Computed values

Calculations on YTiP2O8 in C2 with r2SCAN+U yield a shear modulus of elasticity of 50.3 GPa, an elastic modulus of 124 GPa, a ν of 0.23, a ρ of 3.76 g/cm³, a B of 66.6 GPa and a universal anisotropy factor AU of 1.7.
With r2SCAN meta-GGA, we obtain for SrB4S7 in Pmn21 a shear modulus of elasticity of 54.3 GPa, an elastic modulus of 130 GPa, a ν of 0.19, a ρ of 3.04 g/cm³, a B of 70.5 GPa and a universal anisotropy factor AU of 0.13.
Calculations on AgPt6Nb in P4/mmm with r2SCAN meta-GGA yield a shear modulus of elasticity of 81.7 GPa, an elastic modulus of 220 GPa, a ν of 0.35, a ρ of 18.2 g/cm³, a B of 240 GPa and a universal anisotropy factor AU of 0.30.
Calculations on Ag2LaCa2Ge2 in R-3m with r2SCAN meta-GGA yield a shear modulus of elasticity of 35.3 GPa, an elastic modulus of 85.3 GPa, a ν of 0.21, a ρ of 5.63 g/cm³, a B of 42.1 GPa and a universal anisotropy factor AU of 0.92.
With r2SCAN meta-GGA, we obtain for RhCo2W in Cmcm a shear modulus of elasticity of 129 GPa, an elastic modulus of 333 GPa, a ν of 0.29, a ρ of 13.4 g/cm³, a B of 263 GPa and a universal anisotropy factor AU of 0.18.
With r2SCAN meta-GGA, we obtain for CuPd8Si2 in C2/m a shear modulus of elasticity of 39.6 GPa, an elastic modulus of 110 GPa, a ν of 0.39, a ρ of 10.2 g/cm³, a B of 160 GPa and a universal anisotropy factor AU of 1.5.
Calculations on MgB4 in Pnma with r2SCAN meta-GGA yield a shear modulus of elasticity of 120 GPa, an elastic modulus of 289 GPa, a ν of 0.21, a ρ of 2.53 g/cm³, a B of 162 GPa and a universal anisotropy factor AU of 1.9. In the lab, MgB4 (Pnma) shows a density of 2.495 g/cm³ (pycnometry).
With r2SCAN+rVV10, we obtain for AuIrBa2N in P4/mmm a shear modulus of elasticity of 34.3 GPa, an elastic modulus of 89.2 GPa, a ν of 0.30, a ρ of 9.14 g/cm³, a B of 66.6 GPa and a universal anisotropy factor AU of 3.3.
Calculations on ScZrCoRh in F-43m with r2SCAN meta-GGA yield a shear modulus of elasticity of 66.7 GPa, an elastic modulus of 173 GPa, a ν of 0.30, a ρ of 7.38 g/cm³, a B of 141 GPa and a universal anisotropy factor AU of 0.01.
With r2SCAN meta-GGA, we obtain for B20 RuSi a shear modulus of elasticity of 114 GPa, an elastic modulus of 292 GPa, a ν of 0.28, a ρ of 8.24 g/cm³, a B of 223 GPa and a universal anisotropy factor AU of 0.55. As measured, it has a density of 8.25 g/cm³ (FeSi type).
With r2SCAN meta-GGA, we obtain for hexagonal HoO3H3 a shear modulus of elasticity of 37.6 GPa, an elastic modulus of 98.6 GPa, a ν of 0.31, a ρ of 6.09 g/cm³, a B of 84.9 GPa and a universal anisotropy factor AU of 0.20. Experimentally, it has a density of 6.02 g/cm³.
With r2SCAN meta-GGA, we obtain for ZnPt2ScCa in I-4m2 a shear modulus of elasticity of 27.3 GPa, an elastic modulus of 74.9 GPa, a ν of 0.37, a ρ of 8.91 g/cm³, a B of 95.6 GPa and a universal anisotropy factor AU of 0.84.